Computed values

Q: What does ωB97M-V//ωB97X-D3(BJ) give for gaseous CrO2Cl(NH2) (name: amidochlorodioxochromium)?
A: The contribution of nitrogen 2p atomic orbitals to the molecular orbital that loses an electron on vertical ionization is 52 %, the contribution of chlorine 3p atomic orbitals to the molecular orbital that loses an electron on vertical ionization is 34 %, the contribution of oxygen 2p atomic orbitals to the molecular orbital that loses an electron on vertical ionization is 10 % and the root-mean-square orbital radius r$_{rms}$ of the electron removed by vertical ionization is 1.9 Å.

Task: estimate the transition-state theory on HSE06-D3(BJ)//r²SCAN+rVV10 result for acetylacetone (enol) adsorbed on SiOCH model surface of methylated a-SiO$_2$ (2.8 Si-CH$_3$/nm², 1.4 OH/nm²) (1.45 nm² cell) (remark: not checked against measurements; one patch of a glass that a learned potential made; the slab may have a lower form).
Answer: molecular desorption activation energy from the local Arrhenius slope at 250 °C 0.78 eV, common logarithm of k$_{des}$ in s⁻¹ for the molecularly adsorbed species leaving intact at 150 °C 8.2, common logarithm of k$_{des}$ in s⁻¹ for the molecularly adsorbed species leaving intact at 250 °C 10.0, common logarithm of k$_{des}$ in s⁻¹ for the molecularly adsorbed species leaving intact at 350 °C 11.2 and common logarithm of k$_{des}$ in s⁻¹ for the molecularly adsorbed species leaving intact at 450 °C 12.0

Q: What does r²SCAN-D4//ωB97X-D3(BJ) give for gaseous Nb(OMe)3 (name: trimethoxoniobium) (remark: not checked against measurements)?
A: The VIE is 5.45 eV, the adiabatic ionization energy (AIE) is 5.41 eV, the electron affinity (adiabatic) is 0.21 eV and the anion vertical detachment energy is 0.29 eV.

Q: What does PBE0-D3(BJ) give for the gas-phase reaction WEtF5 → WF5 + Et?
A: The W-C bond length to the leaving ligand in the reactant is 2.104 Å, the total Wiberg-Mayer bond order to the leaving ligand is 0.90, the relaxed stretching force constant of the bond being broken is 218 N/m, the Bader fragment charge of the leaving ligand before dissociation is -0.17 e and the bond snapping energy (electronic, unrelaxed fragments) is 294 kJ/mol.

Q: What does transition-state theory on r²SCAN+rVV10 give for the reaction [C2H5O]* + Ru(EtCp)2 → EtCp* + [C2H5O]Ru(EtCp) (Ru(EtCp)2 = bis(ethylcyclopentadienyl)ruthenium) at a full inhibitor layer of ethanol (bound by EtOH + OH* → C2H5O* + H2O; 5.4 per nm²), less one molecule per cell, on a-Al$_2$O$_3$ with a surface OH coverage of 7.2 per nm² (1.11 nm² cell, gas at 10 Pa) (remark: not checked against measurements; a higher saddle may lie on the way; from a constrained structure, not a true saddle; one patch of a glass that a learned potential made; the products lie above the transition state; the slab has a lower form; with estimated vibrations)?
A: The log10(r$_{net}$ / s⁻¹) per site at 150 °C, competing reactions neglected is -44.1, the log10(r$_{net}$ / s⁻¹) per site at 250 °C, competing reactions neglected is -36.2 and the log10(r$_{net}$ / s⁻¹) per site at 350 °C, competing reactions neglected is -30.8.

Q: What does HSE06 on r²SCAN geometries give for an O atom (bonded to 2 In and 1 Zn; 3.27 Å from the defect) at interstitial H (charge -1; as H on metal; nearest metals In at 1.7 Å, In at 3.0 Å, Ga at 3.2 Å, In at 3.3 Å and Zn at 3.6 Å) in InGaZnO$_4$ in a low-density amorphous state at 4.75 g/cm³ (remark: such values missed their lab check; a learned potential made the glass; usually not the lowest form at this charge)?
A: The ¹⁷O quadrupolar coupling constant C_Q is 6.04 MHz.

Q: What does PBEsol ΔSCF on r²SCAN+rVV10 geometries give for a B atom (in B2H3; bonded to 2 H and B, and to 2 Ir of the surface; one of 2 alike) of reacted B2H6 (split into B2H3 (on Ir) and 3 × H (on Ir)) on clean Ir(111) (coverage 0.98 per nm²) (remark: not checked against measurements; other products may be lower)?
A: The B 1s CLS (reference: B bonded to 4 H and B in B$_2$H$_6$ gas, adsorbate-free surface WF added) is -2.44 eV.

Task: estimate the PBEsol result for randomly placed Si atoms on Mo sites in tetragonal molybdenum disilicide (MoSi$_2$) in I4/mmm, No. 139 (5.8 per 100 lattice sites, or 17% of the Mo sites).
Answer: shortest Mo–Mo distance 3.09 Å, closest Mo···Si contact 2.51 Å and shortest Si–Si distance 2.36 Å